{"formula": "rhombohedral HfMoC₂", "sg": "R3m, rhombohedral", "xc": "r2SCAN meta-GGA", "net magnetic moment [μB/atom]": 0.00}
{"formula": "cubic InGa₃N₄", "sg": "P4̄3m, cubic", "xc": "HSE06 hybrid DFT", "net magnetic moment [μB/atom]": 0.00}
{"formula": "Ca2NF", "sg": "R-3m", "xc": "r2SCAN meta-GGA", "net magnetic moment [μB/atom]": 0.00}
{"formula": "orthorhombic MnFeB₃", "sg": "Cmcm, orthorhombic", "xc": "r2SCAN meta-GGA", "net magnetic moment [μB/atom]": 0.00}